First-principles data

Compound	Symmetry	experiment	Method	Result
Ag32IrO16N15S8	P1, No. 1	-	r2SCANh	volume 15.3 Å3/atom
Ba2LaIn4B4N4	Fmm2, No. 42	-	r²SCAN	magnetic moment per atom 0.00 Bohr magnetons per atom
NaYSiO4(001) slab	Pnma, No. 62	-	r²SCAN	surface energy σ 1.01 J/m2
Li3Zn4NbSe4S4	P-4	-	r²SCAN	shear modulus 18 GPa; modulus of elasticity 47 GPa
CsNiPtGe2	C2	-	r²SCAN	volume 25.7 Å3/atom
Na2ZnSiO4	Pc	density = 3.4 g/cm³ (single crystal)	r²SCAN	theoretical density 3.39 g/cm^3; energy above the convex hull of competing phases -19 meV/atom; cohesive energy per atom 4.79 eV/atom
Cd2B2O5	P-1, No. 2	-	r2SCAN+U, scaled to measurement	photoluminescence (PL) emission energy of divalent manganese from r2SCAN with a Hubbard U correction 2.00 eV
FeRu2Bi	Fm-3m	-	r²SCAN	calculated E_gap 0.00 eV
Na2Tl5Ag3Mg2Hg2S14	C222, No. 21	-	r²SCAN	modulus of elasticity 35 GPa
Nb6AsSeS6	Pm, No. 6	-	r²SCAN	E_f -1.18 eV/atom
Sr2ScTaSi2O10	P-1, No. 2	-	HSE06	magnetic moment per atom 0.00 Bohr magnetons per atom
BaBi2O6	P-31m, No. 162	-	an optimally tuned hybrid (PBE-based)	tuned short-range exact-exchange mixing parameter 19.9 %; second central moment of the Wannier function used in the tuning procedure 3.09 Å²
rock-salt MgS	Fm-3m	-	HSE06	calculated E_gap 3.81 eV
BaMg2Ir2	P4/nmm, No. 129	-	r2SCAN+rVV10	volume 20.6 Å3/atom
Cd2SnSiAs4	I-4, No. 82	-	r2SCANh	calculated E_gap 1.00 eV
Ni2RuRe3O11F	P-1, No. 2	-	r²SCAN	bulk elastic modulus 199 GPa